Calculated properties

Formula & Symmetry & Case & Method & Result \\
\hline
ZrNbN2 & P63mc & - & BEEF-vdW & density of states within about 0.4 eV of the Fermi level 0.389 states/eV per atom \\
MgLaZn2In & I-4m2 & - & HSE12+SOC & computed band gap 0.00 eV \\
W3MoRu12 & Pmm2 & neutral W vacancy (site 3 of 3), 32-atom cell & r²SCAN & density of states within about 0.4 eV of the Fermi level 0.958 states/eV per atom \\
NaCrSe2 & R3m & S_Se (site 2 of 2), substitution level 1/14 & HSE & computed widest gap near the Fermi level 1.383 eV; computed gap between filled and empty levels 1.383 eV; net spin moment of the cell 21 μB; largest spin moment on one atom 3.175 μB \\